First-principles data

BaNi$_{2}$Ga$_{2}$ (I4/mmm) by r²SCAN+rVV10 -> formation energy -0.2 eV/atom
Sn$_{3}$GeRuP$_{4}$ (P1) by DFT-LDA (remark: doubtful: it includes the strain energy of another functional's geometry) -> formation energy -0.1 eV/atom
RuCo$_{4}$Si$_{5}$ (P4/mmm) by PET-OMat-S (machine-learned potential) -> formation energy -0.4 eV/atom
ordered Rb$_{2.5}$K$_{0.5}$MoSe$_{4}$ (P-42m) by DFT (PBEsol) -> formation energy -0.8 eV/atom
PdTe$_{5}$ (P2/m) by HSE06 hybrid DFT (remark: doubtful: it includes the strain energy of another functional's geometry) -> formation energy -0.2 eV/atom
HfV$_{3}$N$_{4}$ (Pm-3m) by DFT (PBEsol) -> formation energy -1.3 eV/atom
LaY$_{3}$In$_{2}$ (Pmc2$_{1}$) by DFT (PBEsol) -> formation energy -0.4 eV/atom
ordered W$_{0.6}$Mo$_{0.4}$S$_{1.4}$Se$_{0.6}$ (Cm) by r2SCAN meta-GGA (remark: doubtful: it includes the strain energy of another functional's geometry) -> formation energy -0.9 eV/atom
Hf$_{2}$RuRh (Fm-3m) by MACE-MPA-0 (machine-learned potential) -> formation energy -0.8 eV/atom
Ta$_{4}$MoC$_{4}$ (I4/m) by HSE06 hybrid DFT (remark: doubtful: it includes the strain energy of another functional's geometry) -> formation energy -0.7 eV/atom
Ta$_{3}$Nb$_{2}$Pt (Cmmm) by r2SCAN meta-GGA -> formation energy -0.3 eV/atom
BiSnO2Br (Fmm2) by DFT (PBEsol) -> formation energy -1.3 eV/atom
ordered Cs$_{0.5}$K$_{0.5}$InF$_{3}$ (R3) by DFT (PBEsol) -> formation energy -2.5 eV/atom
NaLiMgCoF6 (R3) by r2SCAN meta-GGA -> formation energy -3.0 eV/atom
HfNbCN (P3m1) by r²SCAN+SOC (remark: doubtful: it includes the strain energy of another functional's geometry) -> formation energy -1.2 eV/atom
Ta3TiC2Sn2 (P3m1) by HSE06 hybrid DFT (remark: doubtful: it includes the strain energy of another functional's geometry) -> formation energy -0.6 eV/atom